Simulation summary

Task: estimate the r2SCAN result for cubic TaCoRuAl (F-43m, #216).
Answer: modulus of the Co atomic spin moment with SO coupling 1.35 μB

Q: What does r2SCAN give for rhombohedral Ba2Mn2PuN6 (R-3m, #166)?
A: The modulus of the Mn atomic spin moment with SO coupling is 1.17 μB, the modulus of the Pu atomic spin moment with SO coupling is 3.31 μB and the modulus of the N atomic spin moment with SO coupling is 0.16 μB.

Task: estimate the r2SCAN result for triclinic PbCuF6 (P-1, #2).
Answer: modulus of the Cu atomic spin moment with SO coupling 0.79 μB and total m_s (with SOC) 1.00 μB per formula unit

Task: estimate the r2SCAN result for hexagonal PaHTe (P-6m2, #187).
Answer: modulus of the Pa atomic spin moment with SO coupling 0.98 μB

Task: estimate the r2SCAN result for tetragonal Mn6CoPt (P4/mmm, #123).
Answer: modulus of the Co atomic spin moment with SO coupling 1.14 μB and total m_s (with SOC) 7.11 μB per formula unit

Q: What does r²SCAN+rVV10 give for Tl2Cr2GeSe6 (C2/m)?
A: The modulus of the Cr atomic spin moment with SO coupling is 2.85 μB.

Task: estimate the r²SCAN+rVV10 result for triclinic Li2SrPuBr8 (P-1, #2).
Answer: modulus of the Pu atomic spin moment with SO coupling 3.82 μB and total m_s (with SOC) 3.86 μB per formula unit

Task: estimate the r2SCAN result for monoclinic ScCmGe2O7 (C2, #5).
Answer: magnitude of the Cm spin magnetic moment with spin-orbit coupling 6.19 μB and total m_s (with SOC) 6.83 μB per formula unit

Task: estimate the r2SCAN result for MnFe2Ir5 (Pbam).
Answer: modulus of the Mn atomic spin moment with SO coupling 3.45 μB and modulus of the Fe atomic spin moment with SO coupling 3.14 μB

Q: What does r2SCAN give for NiMnTe3 (R-3)?
A: The modulus of the Ni atomic spin moment with SO coupling is 0.53 μB and the modulus of the Mn atomic spin moment with SO coupling is 3.92 μB.

Q: What does r²SCAN+rVV10 give for tetragonal Rb2EuCdBi2 (P-4m2, #115)?
A: The modulus of the Eu atomic spin moment with SO coupling is 6.84 μB.

Task: estimate the r2SCAN result for tetragonal MoPt6Al (P4/mmm, #123).
Answer: modulus of the Mo atomic spin moment with SO coupling 0.94 μB and total m_s (with SOC) 1.19 μB per formula unit

Task: estimate the r2SCAN result for monoclinic Ba4GaBi (C2/c, #15).
Answer: modulus of the Ga atomic spin moment with SO coupling 0.14 μB and total m_s (with SOC) 0.85 μB per formula unit

Q: What does r²SCAN+rVV10 give for KMnBi (P4/nmm)?
A: The modulus of the Mn atomic spin moment with SO coupling is 4.34 μB.

Q: What does r²SCAN+rVV10 give for monoclinic Li3Y2PuTe6 (C2/m, #12)?
A: The modulus of the Pu atomic spin moment with SO coupling is 4.78 μB.

Q: What does r²SCAN+U give for orthorhombic FrCoTiOF5 (Imma, #74)?
A: The modulus of the Co atomic spin moment with SO coupling is 2.63 μB.